With r²SCAN, we obtain for an isolated Nb impurity in monoclinic Ni3Ca4C5 (C2/m) (remark: it replaces Ni) a ΔH_soln (at solute saturation) of 2.10 eV and a solute relaxation volume of 14.7 Å³ per solute atom.
With r²SCAN, we obtain for an isolated In impurity in monoclinic Fe2CoSe4 (C2/m) (remark: it replaces Fe) a ΔH_soln (at solute saturation) of 0.92 eV and a solute relaxation volume of 12.6 Å³ per solute atom.
With r²SCAN, we obtain for a dilute N_C center in chromium aluminium carbide MAX phase a ΔH_soln (at solute saturation) of 1.54 eV and a solute relaxation volume of 0.3 Å³ per solute atom.
Calculations on a dilute B_P center in tetragonal CuZr4P (P4/mcc) with r²SCAN yield a ΔH_soln (at solute saturation) of 0.17 eV and a solute relaxation volume of -4.4 Å³ per solute atom.
Calculations on an isolated As impurity in orthorhombic Y8Si11 (Imm2) with r²SCAN (remark: it replaces Si) yield a ΔH_soln (at solute saturation) of 1.12 eV and a solute relaxation volume of 5.3 Å³ per solute atom.
With r²SCAN, we obtain for an isolated P impurity in monoclinic ordered TiGe0.75Si0.25 (P2_1/m) (remark: it replaces Ge) a ΔH_soln (at solute saturation) of 0.43 eV and a solute relaxation volume of -4.5 Å³ per solute atom.
With r²SCAN, we obtain for a dilute Ba_V center in trigonal V6C5 a ΔH_soln (at solute saturation) of 7.68 eV and a solute relaxation volume of 15.6 Å³ per solute atom.
Calculations on an isolated Mn impurity in hexagonal Co7W (P-6m2) with r²SCAN (remark: it replaces W) yield a ΔH_soln (at solute saturation) of -0.22 eV, a solute relaxation volume of 0.7 Å³ per solute atom and an impurity moment μ_imp of 3.3 μ_B.
Calculations on an isolated P impurity in L12 scandium trialuminide (Pm-3m) with r²SCAN (remark: it replaces Al) yield a ΔH_soln (at solute saturation) of 1.87 eV and a solute relaxation volume of -3.0 Å³ per solute atom.
With r²SCAN, we obtain for an isolated Si impurity in tetragonal ordered Sn0.25Ge0.75 (P-4m2) (remark: it replaces Sn) a ΔH_soln (at solute saturation) of -0.04 eV and a solute relaxation volume of -16.1 Å³ per solute atom.
Calculations on an isolated Rh impurity in WC-type niobium(III) nitride (P-6m2) with r²SCAN (remark: it replaces Nb) yield a ΔH_soln (at solute saturation) of 2.61 eV, a solute relaxation volume of -0.2 Å³ per solute atom and an impurity moment μ_imp of 0.6 μ_B.
With r²SCAN, we obtain for an isolated Ta impurity in monoclinic ordered TiGe0.25Si0.75 (P2_1/m) (remark: it replaces Ti) a ΔH_soln (at solute saturation) of 0.11 eV and a solute relaxation volume of 0.3 Å³ per solute atom.